Calculated properties

Q: What does LDA give for monoclinic ordered Sn₀.₅Ge₀.₅Se₀.₇₅Te₀.₂₅ in Pm?
A: The V/N is 25 Å^3/atom.